Simulation summary

potassium manganese hydride K₂MnH₆ (space group Fm3̄m), (110) slab, t_film = 11.4 Å by MS0 -> highest spin magnetic moment among all atomic sites 3.001 Bohr magnetons